DFT results

EAM (force field) run on Ti8TaWCo6 intermetallic in I4/mmm, #139 finished: V/N = 15 Å³ per atom